Relaxed structures from a DFT study of As on Si's site next to N on C's site in SiC (P63mc)

They can include metastable forms and reference structures, such as a clean host or a free molecule. Learned potentials proposed many of the starting structures, and made any amorphous part.

A periodic cell (AsC199NSi199, charge +1, net moment 1 μB), relaxed in DD-r2SCAN (15.1% exact exchange):
400
Lattice="15.3472 0 0 -7.6736 13.2911 0 0 0 20.0951" pbc="T T T"
Si 0 0 0
Si 3.069 0 0.001
Si 6.138 0 0
Si 9.208 0 -0.001
Si 12.277 0 -0.001
Si -1.536 2.658 0
Si 1.535 2.658 0.003
Si 4.603 2.658 0.003
Si 7.673 2.658 0
Si 10.742 2.658 -0.001
Si -3.07 5.316 -0.002
Si -0.001 5.317 0
Si 3.069 5.318 0
Si 6.139 5.317 0
Si 9.208 5.316 -0.002
Si 1.534 7.976 -0.002
Si 4.604 7.976 -0.002
Si -6.14 10.633 -0.001
Si -3.07 10.633 -0.001
C -1.535 2.656 1.885
C 1.536 2.655 1.889
C 4.602 2.655 1.889
C 7.673 2.656 1.885
C 10.742 2.656 1.884
C 0 5.315 1.884
C 3.069 5.316 1.884
C 6.138 5.315 1.884
C 9.208 5.314 1.883
C 12.277 5.314 1.883
C -1.535 7.972 1.882
C 1.534 7.974 1.883
C 4.603 7.974 1.883
C 7.673 7.972 1.882
C 10.742 7.972 1.882
C -3.07 10.631 1.884
C 0 10.632 1.882
C 3.069 10.632 1.882
C 6.138 10.632 1.882
C 9.208 10.631 1.884
C -7.673 13.289 1.886
C -4.605 13.288 1.887
C -1.536 13.289 1.886
C 1.534 13.29 1.883
C 4.604 13.29 1.883
Si -0.001 1.771 2.512
Si 3.069 1.766 2.518
Si 6.139 1.771 2.512
Si 9.208 1.771 2.511
Si 12.277 1.771 2.511
Si -1.535 4.428 2.51
Si 1.535 4.429 2.511
Si 4.603 4.429 2.511
Si 7.673 4.428 2.51
Si 10.742 4.428 2.51
Si -3.069 7.085 2.509
Si 0.001 7.087 2.509
Si 3.069 7.088 2.51
Si 6.137 7.087 2.509
Si 9.207 7.085 2.509
Si -4.605 9.742 2.508
Si -1.534 9.743 2.508
Si 1.535 9.746 2.51
Si 4.603 9.746 2.51
Si 7.671 9.743 2.508
Si -6.139 12.402 2.513
Si -3.071 12.402 2.513
Si 0 12.403 2.51
Si 3.069 12.404 2.51
Si 6.138 12.403 2.51
C 0 1.769 4.404
C 3.069 1.758 4.418
C 6.138 1.769 4.404
C 9.207 1.77 4.402
C 12.278 1.77 4.402
C -1.534 4.427 4.402
C 1.536 4.426 4.402
C 4.602 4.426 4.402
C 7.672 4.427 4.402
C 10.742 4.427 4.401
C -3.069 7.084 4.4
C 0.002 7.084 4.4
C 3.069 7.087 4.401
C 6.136 7.084 4.4
C 9.207 7.084 4.4
C -4.605 9.74 4.399
C -1.532 9.74 4.399
C 1.535 9.745 4.401
C 4.603 9.745 4.401
C 7.67 9.74 4.399
C -6.139 12.398 4.409
C -3.07 12.398 4.409
C -0.001 12.402 4.402
C 3.069 12.403 4.402
C 6.139 12.402 4.402
Si 1.534 2.656 5.021
Si 4.604 2.656 5.021
Si 7.673 2.656 5.021
Si 10.742 2.655 5.021
Si 13.812 2.656 5.021
Si 0.001 5.313 5.02
Si 3.069 5.315 5.021
Si 6.137 5.313 5.02
Si 9.207 5.311 5.02
Si 12.278 5.311 5.02
Si -1.533 7.967 5.017
Si 1.535 7.973 5.02
Si 4.603 7.973 5.02
Si 7.67 7.967 5.017
Si 10.742 7.966 5.017
Si -3.066 10.621 5.011
Si 0 10.629 5.019
Si 3.069 10.631 5.021
Si 6.137 10.629 5.019
Si 9.204 10.621 5.011
Si -4.605 13.274 5.037
Si -1.534 13.289 5.018
Si 1.535 13.289 5.02
Si 4.603 13.289 5.02
Si 7.671 13.289 5.018
C -1.533 2.655 6.908
C 1.537 2.655 6.908
C 4.601 2.655 6.908
C 7.671 2.655 6.908
C 10.742 2.654 6.907
C 0.003 5.312 6.905
C 3.069 5.316 6.907
C 6.135 5.312 6.905
C 9.206 5.31 6.906
C 12.279 5.31 6.906
C -1.53 7.963 6.902
C 1.535 7.974 6.906
C 4.603 7.974 6.906
C 7.668 7.963 6.902
C 10.742 7.963 6.904
C -3.062 10.612 6.899
C -0.002 10.63 6.906
C 3.069 10.632 6.907
C 6.14 10.63 6.906
C 9.2 10.612 6.899
C -7.673 13.289 6.908
C -1.536 13.289 6.908
C 1.533 13.289 6.906
C 4.604 13.289 6.906
C -4.605 13.253 6.964
Si 1.528 0.888 7.521
Si 4.61 0.888 7.521
Si 7.676 0.885 7.533
Si 10.742 0.883 7.534
Si 13.809 0.885 7.533
Si -0.002 3.545 7.534
Si 3.069 3.549 7.534
Si 6.139 3.545 7.534
Si 9.208 3.539 7.534
Si 12.277 3.539 7.534
Si -1.533 6.193 7.532
Si 1.534 6.203 7.534
Si 4.604 6.203 7.534
Si 7.67 6.193 7.532
Si 10.742 6.19 7.532
Si -3.064 8.835 7.527
Si 9.202 8.835 7.527
Si 0 8.856 7.532
Si 3.069 8.86 7.533
Si 6.138 8.856 7.532
Si -4.605 11.441 7.513
Si -1.537 11.514 7.523
Si 1.533 11.517 7.532
Si 4.604 11.517 7.532
Si 7.675 11.514 7.523
N -4.605 11.166 9.289
C 7.67 0.884 9.425
C 10.743 0.882 9.425
C 13.815 0.884 9.425
C 1.486 0.95 9.424
C 4.652 0.95 9.424
C 9.207 3.537 9.425
C 12.278 3.537 9.425
C -0.008 3.558 9.427
C 3.069 3.56 9.429
C 6.146 3.558 9.427
C -1.534 6.192 9.423
C 1.532 6.209 9.426
C 4.605 6.209 9.426
C 7.672 6.192 9.423
C 10.743 6.184 9.423
C -3.058 8.816 9.419
C 9.195 8.816 9.419
C -0.004 8.861 9.423
C 3.069 8.864 9.424
C 6.142 8.861 9.423
C -1.576 11.519 9.416
C 1.525 11.519 9.424
C 4.613 11.519 9.424
C 7.714 11.519 9.416
Si 9.209 -0.001 10.047
Si 12.276 -0.001 10.047
Si -1.536 2.66 10.05
Si 7.674 2.66 10.05
Si 10.743 2.654 10.048
Si -0.002 5.325 10.049
Si 6.14 5.325 10.049
Si 9.206 5.307 10.047
Si 12.279 5.307 10.047
Si 10.743 7.947 10.044
Si -1.526 7.954 10.046
Si 1.534 7.981 10.047
Si 4.603 7.981 10.047
Si 7.663 7.954 10.046
Si -3.072 10.566 10.017
Si -0.011 10.63 10.043
Si 3.069 10.634 10.046
Si 6.149 10.63 10.043
Si 9.21 10.566 10.017
As 3.069 0.126 10.109
Si 1.525 2.714 10.064
Si 4.613 2.714 10.064
Si 3.069 5.335 10.05
Si -1.519 13.286 10.056
Si 7.656 13.286 10.056
C 0.003 0.005 11.932
C 6.135 0.005 11.932
C 9.207 0.003 11.93
C 12.278 0.003 11.93
C -1.534 2.661 11.932
C 1.532 2.677 11.941
C 4.606 2.677 11.941
C 7.672 2.661 11.932
C 10.743 2.658 11.931
C -3.07 5.316 11.93
C -0.003 5.325 11.933
C 3.069 5.327 11.935
C 6.14 5.325 11.933
C 9.208 5.316 11.93
C -1.537 7.977 11.929
C 1.533 7.981 11.93
C 4.605 7.981 11.93
C 7.675 7.977 11.929
C 10.743 7.972 11.927
C -6.118 10.644 11.897
C -3.092 10.644 11.897
C -0.007 10.639 11.925
C 3.069 10.638 11.929
C 6.145 10.639 11.925
C 3.069 0.045 12.018
Si -1.54 9.75 12.548
Si 7.678 9.75 12.548
Si -0.002 1.783 12.568
Si 3.069 1.829 12.6
Si 6.14 1.783 12.568
Si 9.208 1.775 12.562
Si 12.277 1.775 12.562
Si -1.535 4.434 12.563
Si 7.673 4.434 12.563
Si 10.743 4.43 12.561
Si 1.531 4.451 12.57
Si 4.607 4.451 12.57
Si -3.07 7.086 12.56
Si -0.001 7.096 12.563
Si 3.069 7.1 12.563
Si 6.139 7.096 12.563
Si 9.208 7.086 12.56
Si -4.605 9.741 12.556
Si 1.533 9.752 12.558
Si 4.605 9.752 12.558
Si -6.155 12.403 12.573
Si -3.054 12.403 12.573
Si 0.002 12.408 12.562
Si 3.069 12.408 12.561
Si 6.135 12.408 12.562
C 10.743 4.432 14.449
C -3.07 7.09 14.448
C 9.208 7.09 14.448
C -4.605 9.75 14.443
C -1.542 9.753 14.439
C 1.532 9.752 14.447
C 4.606 9.752 14.447
C 7.68 9.753 14.439
C -0.002 12.41 14.449
C 3.069 12.409 14.449
C 6.14 12.41 14.449
C 0.002 1.777 14.454
C 3.069 1.791 14.473
C 6.136 1.777 14.454
C 9.207 1.775 14.45
C 12.278 1.775 14.45
C -1.535 4.434 14.451
C 1.533 4.44 14.456
C 4.604 4.44 14.456
C 7.672 4.434 14.451
C -0.002 7.095 14.451
C 3.069 7.096 14.451
C 6.139 7.095 14.451
C -6.138 12.408 14.451
C -3.071 12.408 14.451
Si -0.003 0.005 15.076
Si 3.069 0.009 15.077
Si 6.14 0.005 15.076
Si 9.208 0.004 15.072
Si 12.277 0.004 15.072
Si -1.536 2.663 15.075
Si 1.53 2.671 15.085
Si 4.608 2.671 15.085
Si 7.674 2.663 15.075
Si 10.743 2.661 15.073
Si -3.071 5.318 15.072
Si -0.003 5.323 15.076
Si 3.069 5.326 15.077
Si 6.141 5.323 15.076
Si 9.208 5.318 15.072
Si -4.605 7.975 15.07
Si -1.538 7.979 15.069
Si 1.533 7.98 15.072
Si 4.604 7.98 15.072
Si 7.675 7.979 15.069
Si -6.137 10.634 15.073
Si -3.072 10.634 15.073
Si -0.003 10.637 15.068
Si 3.069 10.637 15.07
Si 6.141 10.637 15.068
C 0 0.002 16.956
C 3.069 0.004 16.956
C 6.137 0.002 16.956
C 9.207 0.002 16.955
C 12.278 0.002 16.955
C -1.535 2.661 16.957
C 1.532 2.663 16.963
C 4.605 2.663 16.963
C 7.673 2.661 16.957
C 10.743 2.66 16.955
C -3.07 5.318 16.955
C -0.001 5.32 16.957
C 3.069 5.321 16.959
C 6.139 5.32 16.957
C 9.208 5.318 16.955
C -4.605 7.977 16.953
C -1.536 7.979 16.952
C 1.534 7.978 16.955
C 4.604 7.978 16.955
C 7.674 7.979 16.952
C -6.138 10.635 16.954
C -3.071 10.635 16.954
C -0.002 10.635 16.952
C 3.069 10.635 16.953
C 6.14 10.635 16.952
Si 1.534 0.89 17.588
Si 4.604 0.89 17.588
Si 7.674 0.888 17.585
Si 10.743 0.888 17.584
Si 13.812 0.888 17.585
Si -0.003 3.548 17.589
Si 3.069 3.549 17.59
Si 6.14 3.548 17.589
Si 9.208 3.546 17.585
Si 12.277 3.546 17.585
Si -1.536 6.206 17.584
Si 1.533 6.206 17.586
Si 4.604 6.206 17.586
Si 7.674 6.205 17.584
Si 10.743 6.204 17.583
Si -3.07 8.862 17.583
Si -0.001 8.863 17.583
Si 3.069 8.863 17.583
Si 6.139 8.863 17.583
Si 9.208 8.862 17.583
Si -4.605 11.521 17.585
Si -1.535 11.521 17.584
Si 1.534 11.52 17.582
Si 4.604 11.52 17.582
Si 7.673 11.521 17.584
C 1.535 0.886 19.476
C 4.603 0.886 19.476
C 7.672 0.886 19.475
C 10.742 0.886 19.473
C 13.813 0.886 19.475
C -0.001 3.545 19.478
C 3.069 3.545 19.478
C 6.138 3.545 19.478
C 9.208 3.544 19.474
C 12.277 3.544 19.474
C -1.536 6.203 19.473
C 1.534 6.204 19.475
C 4.604 6.204 19.475
C 7.673 6.203 19.473
C 10.742 6.203 19.473
C -3.07 8.861 19.473
C -0.001 8.861 19.472
C 3.069 8.862 19.473
C 6.139 8.861 19.472
C 9.208 8.861 19.473
C -4.605 11.519 19.474
C -1.536 11.519 19.473
C 1.534 11.519 19.472
C 4.604 11.519 19.472
C 7.673 11.519 19.473
Si -4.605 7.974 20.093
Si -1.535 7.975 20.093
Si 7.673 7.975 20.093
Si 0 10.633 20.093
Si 3.069 10.633 20.093
Si 6.138 10.633 20.093

A periodic cell (AsC199NSi199), relaxed in DD-r2SCAN (15.1% exact exchange):
400
Lattice="15.3472 0 0 -7.6736 13.2911 0 0 0 20.0951" pbc="T T T"
Si 0 -0.001 0.001
Si 3.069 -0.001 0.002
Si 6.138 -0.001 0.001
Si 9.208 -0.001 -0.001
Si 12.278 -0.001 -0.001
Si -1.535 2.658 0.002
Si 1.535 2.658 0.005
Si 4.603 2.658 0.005
Si 7.674 2.658 0.002
Si 10.743 2.657 0
Si -3.07 5.316 -0.002
Si -0.001 5.317 0.001
Si 3.069 5.318 0.002
Si 6.139 5.317 0.001
Si 9.208 5.316 -0.002
Si -6.139 10.633 -0.002
Si -3.07 10.633 -0.002
C 1.537 2.653 1.89
C 4.602 2.653 1.89
C 7.673 2.655 1.885
C 10.743 2.655 1.884
C 13.813 2.655 1.885
C 0.001 5.313 1.884
C 3.069 5.314 1.885
C 6.138 5.313 1.884
C 9.208 5.312 1.882
C 12.278 5.312 1.882
C -1.534 7.969 1.879
C 1.535 7.973 1.882
C 4.603 7.973 1.882
C 7.672 7.969 1.879
C 10.743 7.969 1.879
C -3.069 10.629 1.882
C 0.001 10.631 1.88
C 3.069 10.631 1.881
C 6.137 10.631 1.88
C 9.207 10.629 1.882
C -7.673 13.287 1.886
C -4.604 13.286 1.886
C -1.536 13.287 1.886
C 1.534 13.288 1.883
C 4.604 13.288 1.883
Si 0 1.769 2.515
Si 3.069 1.762 2.523
Si 6.138 1.768 2.515
Si 9.208 1.769 2.513
Si 12.278 1.769 2.513
Si -1.534 4.427 2.512
Si 1.536 4.426 2.514
Si 4.603 4.426 2.514
Si 7.673 4.427 2.512
Si 10.743 4.427 2.512
Si -3.069 7.084 2.509
Si 0.001 7.084 2.51
Si 3.069 7.086 2.511
Si 6.137 7.084 2.51
Si 9.208 7.084 2.509
Si -4.604 9.74 2.507
Si -1.532 9.74 2.505
Si 1.535 9.744 2.51
Si 4.603 9.744 2.51
Si 7.67 9.74 2.505
Si -6.138 12.401 2.515
Si -3.071 12.401 2.515
Si -0.001 12.402 2.512
Si 3.069 12.402 2.511
Si 6.139 12.402 2.512
C 0.001 1.767 4.405
C 3.069 1.751 4.422
C 6.137 1.767 4.405
C 9.207 1.768 4.403
C 12.278 1.768 4.403
C -1.533 4.424 4.402
C 1.537 4.422 4.403
C 4.601 4.422 4.403
C 7.671 4.424 4.402
C 10.743 4.425 4.402
C -3.068 7.081 4.399
C 0.004 7.08 4.398
C 3.069 7.084 4.401
C 6.135 7.08 4.398
C 9.207 7.081 4.399
C -4.604 9.736 4.394
C -1.527 9.734 4.39
C 1.536 9.743 4.4
C 4.602 9.743 4.4
C 7.665 9.734 4.39
C -6.139 12.395 4.408
C -3.07 12.395 4.408
C -0.001 12.4 4.402
C 3.069 12.401 4.401
C 6.14 12.4 4.402
Si -1.533 2.653 5.025
Si 1.536 2.651 5.029
Si 4.602 2.651 5.029
Si 7.672 2.653 5.025
Si 10.743 2.653 5.023
Si 0.003 5.309 5.022
Si 3.069 5.312 5.024
Si 6.135 5.309 5.022
Si 9.207 5.309 5.022
Si 12.279 5.309 5.022
Si -1.531 7.963 5.018
Si 1.535 7.97 5.021
Si 4.603 7.97 5.021
Si 7.669 7.963 5.018
Si 10.743 7.965 5.02
Si -3.06 10.614 5.005
Si 0.001 10.626 5.019
Si 3.069 10.629 5.022
Si 6.138 10.626 5.019
Si 9.198 10.614 5.005
Si -1.536 13.286 5.024
Si 1.534 13.287 5.023
Si 4.605 13.287 5.023
Si 7.675 13.286 5.024
Si -4.604 13.265 5.054
C -1.531 2.652 6.91
C 1.539 2.65 6.911
C 4.599 2.65 6.911
C 7.67 2.652 6.91
C 10.743 2.651 6.908
C 0.006 5.308 6.905
C 3.069 5.314 6.907
C 6.133 5.308 6.905
C 9.205 5.306 6.906
C 12.28 5.306 6.906
C -1.527 7.956 6.899
C 1.536 7.971 6.905
C 4.603 7.971 6.905
C 7.665 7.956 6.899
C 10.743 7.959 6.905
C -3.046 10.599 6.874
C 0 10.626 6.904
C 3.069 10.63 6.906
C 6.139 10.626 6.904
C 9.184 10.599 6.874
C -7.671 13.288 6.909
C -1.538 13.288 6.909
C 1.533 13.287 6.906
C 4.605 13.287 6.906
C -4.604 13.233 6.979
Si 1.534 0.881 7.547
Si 4.604 0.881 7.547
Si 7.671 0.881 7.536
Si 10.743 0.88 7.535
Si 13.814 0.881 7.536
Si 0.003 3.54 7.541
Si 3.069 3.544 7.541
Si 6.135 3.54 7.541
Si 9.206 3.535 7.536
Si 12.279 3.535 7.536
Si -1.529 6.189 7.534
Si 1.535 6.2 7.536
Si 4.603 6.2 7.536
Si 7.667 6.189 7.534
Si 10.743 6.187 7.534
Si -3.062 8.831 7.533
Si 9.201 8.831 7.533
Si -0.001 8.852 7.532
Si 3.069 8.858 7.533
Si 6.14 8.852 7.532
Si -4.604 11.391 7.508
Si -1.541 11.511 7.518
Si 1.532 11.515 7.532
Si 4.606 11.515 7.532
Si 7.68 11.511 7.518
N -4.604 10.906 9.166
C 7.669 0.88 9.427
C 10.743 0.878 9.425
C 13.817 0.88 9.427
C 1.483 0.977 9.436
C 4.656 0.977 9.436
C 9.207 3.531 9.426
C 12.279 3.531 9.426
C -0.007 3.563 9.431
C 3.069 3.566 9.433
C 6.145 3.563 9.431
C -1.528 6.18 9.424
C 1.533 6.211 9.427
C 4.605 6.211 9.427
C 7.666 6.18 9.424
C 10.743 6.172 9.422
C -3.033 8.776 9.422
C 9.171 8.776 9.422
C -0.002 8.858 9.423
C 3.069 8.864 9.424
C 6.141 8.858 9.423
C -1.587 11.516 9.409
C 1.523 11.517 9.423
C 4.615 11.517 9.423
C 7.726 11.516 9.409
Si 0.004 0.001 10.05
Si 6.134 0.001 10.05
Si -1.53 2.657 10.049
Si 7.668 2.657 10.049
Si 10.743 2.65 10.047
Si 0 5.321 10.05
Si 6.138 5.321 10.05
Si 9.204 5.302 10.045
Si 12.281 5.302 10.045
Si -1.517 7.938 10.047
Si 7.655 7.938 10.047
Si 10.743 7.938 10.035
Si 1.535 7.982 10.046
Si 4.604 7.982 10.046
Si -3.094 10.542 9.986
Si 9.233 10.542 9.986
Si -0.022 10.632 10.038
Si 3.069 10.635 10.044
Si 6.161 10.632 10.038
Si 1.532 13.289 10.046
Si 4.606 13.289 10.046
As 3.069 0.055 10.119
Si 1.528 2.708 10.066
Si 4.611 2.708 10.066
Si 3.069 5.334 10.051
C 0.007 0.007 11.931
C 6.131 0.007 11.931
C 9.206 0.003 11.93
C 12.28 0.003 11.93
C -1.532 2.661 11.933
C 1.532 2.688 11.949
C 4.606 2.688 11.949
C 7.671 2.661 11.933
C 10.743 2.658 11.931
C -3.069 5.315 11.93
C -0.002 5.329 11.936
C 3.069 5.333 11.938
C 6.141 5.329 11.936
C 9.207 5.315 11.93
C -1.535 7.977 11.931
C 1.533 7.984 11.931
C 4.606 7.984 11.931
C 7.674 7.977 11.931
C 10.743 7.97 11.924
C -6.109 10.649 11.882
C -3.1 10.649 11.882
C -0.01 10.641 11.922
C 3.069 10.639 11.928
C 6.149 10.641 11.922
C 3.069 0.089 12.062
Si -4.604 9.746 12.546
Si -1.55 9.757 12.537
Si 7.688 9.757 12.537
Si 0.005 1.784 12.566
Si 3.069 1.837 12.612
Si 6.134 1.784 12.566
Si 9.206 1.775 12.56
Si 12.279 1.775 12.56
Si -1.533 4.435 12.561
Si 7.672 4.435 12.561
Si 10.743 4.43 12.558
Si 1.531 4.454 12.572
Si 4.607 4.454 12.572
Si -3.07 7.088 12.556
Si -0.001 7.099 12.564
Si 3.069 7.103 12.562
Si 6.14 7.099 12.564
Si 9.208 7.088 12.556
Si 1.53 9.755 12.554
Si 4.608 9.755 12.554
Si -6.136 12.416 12.567
Si -3.073 12.416 12.567
Si -0.005 12.411 12.557
Si 3.069 12.41 12.558
Si 6.143 12.411 12.557
C 10.743 4.433 14.449
C -3.071 7.091 14.446
C 9.209 7.091 14.446
C -4.604 9.751 14.44
C -1.544 9.757 14.434
C 1.532 9.755 14.445
C 4.607 9.755 14.445
C 7.682 9.757 14.434
C -0.003 12.412 14.447
C 3.069 12.411 14.448
C 6.141 12.412 14.447
C 0.004 1.78 14.456
C 3.069 1.809 14.49
C 6.134 1.78 14.456
C 9.207 1.777 14.45
C 12.279 1.777 14.45
C -1.534 4.435 14.452
C 1.533 4.447 14.46
C 4.605 4.447 14.46
C 7.672 4.435 14.452
C -0.001 7.098 14.453
C 3.069 7.1 14.452
C 6.14 7.098 14.453
C -6.139 12.41 14.453
C -3.07 12.41 14.453
Si 0.001 0.007 15.073
Si 3.069 0.017 15.072
Si 6.138 0.007 15.073
Si 9.207 0.005 15.069
Si 12.278 0.005 15.069
Si -1.534 2.663 15.073
Si 1.531 2.677 15.09
Si 4.607 2.677 15.09
Si 7.672 2.663 15.073
Si 10.743 2.662 15.071
Si -3.07 5.32 15.07
Si -0.003 5.327 15.076
Si 3.069 5.329 15.078
Si 6.141 5.327 15.076
Si 9.208 5.32 15.07
Si -4.604 7.978 15.066
Si -1.539 7.983 15.064
Si 1.533 7.984 15.071
Si 4.605 7.984 15.071
Si 7.677 7.983 15.064
Si -6.136 10.638 15.069
Si -3.073 10.638 15.069
Si -0.005 10.639 15.063
Si 3.069 10.639 15.067
Si 6.144 10.639 15.063
C -0.003 10.636 16.949
C 6.141 10.636 16.949
C 0.001 0.004 16.956
C 3.069 0.006 16.957
C 6.138 0.004 16.956
C 9.207 0.003 16.953
C 12.278 0.003 16.953
C -1.535 2.662 16.958
C 1.53 2.667 16.969
C 4.608 2.667 16.969
C 7.673 2.662 16.958
C 10.743 2.661 16.955
C -3.07 5.319 16.954
C -0.002 5.322 16.959
C 3.069 5.323 16.961
C 6.14 5.322 16.959
C 9.208 5.319 16.954
C -4.604 7.978 16.951
C -1.537 7.98 16.95
C 1.534 7.98 16.955
C 4.604 7.98 16.955
C 7.675 7.98 16.95
C -6.138 10.636 16.953
C -3.071 10.636 16.953
C 3.069 10.636 16.951
Si 1.534 0.891 17.588
Si 4.604 0.891 17.588
Si 7.673 0.889 17.585
Si 10.743 0.888 17.583
Si 13.812 0.889 17.585
Si -0.003 3.55 17.591
Si 6.141 3.55 17.591
Si 9.209 3.547 17.584
Si 12.277 3.547 17.584
Si 3.069 3.55 17.592
Si -1.537 6.207 17.582
Si 1.533 6.207 17.586
Si 4.605 6.207 17.586
Si 7.675 6.207 17.582
Si 10.743 6.205 17.581
Si -3.071 8.864 17.581
Si -0.002 8.864 17.581
Si 3.069 8.864 17.582
Si 6.14 8.864 17.581
Si 9.209 8.864 17.581
Si -4.604 11.524 17.583
Si -1.536 11.522 17.582
Si 1.534 11.521 17.579
Si 4.605 11.521 17.579
Si 7.675 11.522 17.582
C 1.535 0.886 19.477
C 4.604 0.886 19.477
C 7.673 0.886 19.475
C 10.743 0.886 19.473
C 13.813 0.886 19.475
C -0.001 3.545 19.48
C 3.069 3.546 19.48
C 6.139 3.545 19.48
C 9.208 3.544 19.474
C 12.277 3.544 19.474
C -1.536 6.203 19.472
C 1.534 6.204 19.475
C 4.604 6.204 19.475
C 7.674 6.203 19.472
C 10.743 6.202 19.471
C -3.07 8.861 19.471
C -0.001 8.861 19.471
C 3.069 8.862 19.472
C 6.139 8.861 19.471
C 9.208 8.861 19.471
C -4.604 11.52 19.473
C -1.535 11.519 19.472
C 1.534 11.519 19.47
C 4.604 11.519 19.47
C 7.674 11.519 19.472
Si -4.604 7.973 20.092
Si -1.535 7.974 20.092
Si 1.534 7.976 20.093
Si 4.604 7.976 20.093
Si 7.674 7.974 20.092
Si 0 10.633 20.091
Si 3.069 10.633 20.092
Si 6.138 10.633 20.091
